Simulation summary

r²SCAN+rVV10 run on IrSnY₂ [Fm3̄m], (110) face finished: surface energy per unit area = 0.8 J/m2
DFT (r2SCAN) run on BaNiSn3 [I4mm], (103) surface, no spin finished: surface energy per unit area = 0.7 J/m2
DFT (r2SCAN) run on LiPdSr [P6₃/mmc], (112̄0) face, a different cut finished: surface energy per unit area = 0.7 J/m2
DFT (PBE) run on AcIr [Pm3̄m], (111) face finished: surface energy per unit area = 0.7 J/m2